First-principles data

C1 Hf3 N3 W1 (Amm2) was studied in DFT-r2SCAN, where its formation energy equals -1.29 eV per atom.